We ran BLYP on an ultrathin sheet of ordered In0.75Ga0.25Te (biaxially strained in plane by +1.5%) and found that its ionization energy is 5.0 eV.